| crystal | case | method | remark | decadic logarithm of the rate coefficient in s⁻¹ for reaction out of the adsorbed state at 250 °C |
|---|---|---|---|---|
| methylated amorphous SiO2 (a model of SiOCH), with 2.8 Si-CH3 and 1.4 OH per nm² | reaction O-H* + Si3H8 → O-SiH2(SiH3)* + SiH4, 1.45 nm² cell, gas at 10 Pa | transition-state theory on HSE06-D3(BJ)//r2SCAN+rVV10 | r2SCAN+rVV10 missed its lab check on sticking probabilities; one patch of a glass that a learned potential made; the slab may have a lower form; with estimated vibrations | -4.7 |
| a-Si₃N₄ surface bearing 4.3 NH₂ groups and 4.3 NH groups per nm² | reaction RuO4 → RuO4* (in which the surface's Si-N bond parts) at a full inhibitor layer of 2,2,6,6-tetramethyl-3,5-heptanedione (enol) (bound by Hthd + NH2* → C11H19O2* + NH3; 1.7 per nm²), less one molecule per cell,, 1.16 nm² supercell, gas pressure 10 Pa | transition-state theory on rev-vdW-DF2//r2SCAN+rVV10 | not checked against measurements; from a constrained structure, not a true saddle; its edge-sharing tetrahedra may be unusually reactive; one patch of a glass that a learned potential made; the reference layer relaxed to a lower form; the slab has a lower form; with estimated vibrations | -29.4 |
| clean Ru(0001) | reaction [C3H9OSi]* + Hf(NMe2)4 → NMe2* + [C3H9OSi]Hf(NMe2)3* (Hf(NMe2)4 = tetrakis(dimethylamido)hafnium) at a full inhibitor layer of methoxytrimethylsilane (bound by SiMe3(OMe) → SiC4H11O* + ½ H2; 2.5 per nm²), less one molecule per cell,, 1.57 nm² supercell, gas pressure 10 Pa | transition-state theory on rev-vdW-DF2//r2SCAN+rVV10 | not checked against measurements; from a constrained structure, not a true saddle; with estimated vibrations | 0.4 |